Computed values

1. MgTe2Zn(11-20) slab (P3m1, No. 156), 6.6 Å film: HSE06@PBE computed band gap 2.98 eV